Computed values

trigonal CaCd2P2(0001)/cubic InP(111)A heterojunction, lattice match 2 by r2SCAN+rVV10 with HSE06 band edges -> hole barrier from CaCd2P2 into InP -0.0405 eV, electron barrier from InP into CaCd2P2 0.196 eV
trigonal ZrS2(0001)/fergusonite GdNbO4(22-1) interface by r2SCAN+rVV10 -> interfacial work of separation 0.781 J m⁻², shortest interatomic distance across the interface 2.01 Å, interface dipole (ID) 0.456 eV